Calculated properties

(001) marcasite iron ditelluride surface, 9.6 Å film by PBEsol (remark: doubtful) → calculated band-gap energy 0.00 eV; vs observed: bulk FeTe2 (Pnnm): band gap 0.92 eV (thermal gap)
(11-20) YAlInN₃ surface (space group #156), 9.7 Å film by r²SCAN0 → E_vac − E_CBM 2.40 eV
delta-gallium selenide (space group #186), 2D sheet, 2 layers by r²SCAN+D3(BJ)-ATM → valence band maximum below the vacuum level 5.72 eV; vs observed: GaSe (phase not stated): ionisation energy 5.4 eV
(11-20) HgZnSe₂ surface (space group #156), 8.3 Å film by PBE → E_vac − E_CBM 4.14 eV
LaYGeI₂ (space group #10) by PBE+D3(BJ) → D_calc 5.402 g/cm3, mean NN distance 3.042 Å, unit cell dimension a 7.479 Å, length of lattice vector b 4.319 Å, lattice parameter c 10.85 Å, ∠(a, c) of the conventional cell 103.4 deg
(110) Mg₂CdO₃ surface (space group #139), 8.9 Å film by PBE (remark: doubtful: it includes the strain energy of another functional's geometry) → γ_surf 0.41 J m⁻²
rock-salt strontium oxide, neutral O monovacancy (V_O), 32-atom cell by PBEsol → mean outward NN displacement Δr around the defect 0.063 Å, maximum host-atom displacement 0.063 Å
BiSb₃SeTe₅ (space group #8), S substitutional on Se (S_Se), 1 in 4 by PET-MAD-S 1.6+D3(BJ) (machine-learned potential) → substitution energy 0.03 eV
(010) GeSi₅ surface (space group #44), 11.6 Å film, hydrogen-capped by PBEsol → E_vac − E_CBM 3.72 eV
YAl₃P₃N (space group #8) by PBEsol → volume per atom 19.4 Å³ per atom
In₃GaTeSe₃ (space group #156), Sb substitutional on Te (Sb_Te), 1 in 4 by PBE+D3(BJ) (remark: doubtful: the moment doesn't fit the electron count, so bands are partly filled on this k-mesh) → total magnetization of the cell 0.555 Bohr magnetons, maximum spin magnetic moment on a single atom 0.043 Bohr magnetons
NbS₂ (niobium disulfide) (space group #141), (001)-oriented surface, 4.8 Å film by RPBE → work function 4.79 eV
MnZn4Se5 (space group R3m), (11-20) surface, 6.1 Å film by AM05 → net spin moment 0.50 μB/atom
hexagonal diamond silicon (space group #194), neutral monovacancy (V_Si), 36-atom cell, from the pure elements by LDA (remark: doubtful: it includes the strain energy of another functional's geometry) → formation energy 3.63 eV; vs observed: Si (Fd-3m): vacancy formation energy 3.6 eV (EPR)
MgZnSnO₄ (space group #74) by PBE → volume per atom 11.8 Å³ per atom
MnSe (manganese selenide) (space group #166), neutral Mn monovacancy (V_Mn), 28-atom cell by TPSS (remark: doubtful: the moment doesn't fit the electron count, so bands are partly filled on this k-mesh) → total magnetization of the cell 3.634 Bohr magnetons, maximum spin magnetic moment on a single atom 4.221 Bohr magnetons